clean W(110) surface, surface W atom (bonded to 10 W, and to Cl of the adsorbate; level with the adsorbate-free surface's top heavy atom; one of 9 alike) beside the adsorbed product of the step MoCl5 → MoCl4* + Cl*, adsorbed at an areal density of 0.88/nm² by r2SCAN on r2SCAN+rVV10 geometries (remark: the product may have lower forms) → Bader charge of W (ground state) 0.12 e, Bader charge of W (with the core hole, counting its charge) -0.45 e, range of the initial-state W 4f7/2 shifts over the like atoms (highest less lowest) 0.26 eV
bare Ru(0001), W atom (in F4W; bonded to 4 F, and to Ru of the surface) of the adsorbed product of the step WF5* → WF4* + F* (earlier: WF6 dissociates at its bond to F), coverage 0.99 per nm² by r2SCAN on r2SCAN+rVV10 geometries (remark: the product may have lower forms) → Bader charge of W (ground state) 2.32 e, Bader charge of W (with the core hole, counting its charge) 1.94 e, adsorbate's gain of Bader electrons with the core hole (which overstates the charge transfer) 1.24
tungstenite (tungsten disulfide) [P63/mmc], pair made of a carbon atom occupying a sulfur lattice site and a carbon atom occupying a sulfur lattice site (C_S–C_S), 2H polytype, at the measured lattice, charge 0, atom: W with 2 C at 2.03 Å and 4 S at 2.40 Å, 2.0 Å from the defect by r2SCAN meta-GGA → Bader charge of W (ground state) 1.55 e, change in the Bader charge of W (from the perfect crystal) 0.17 e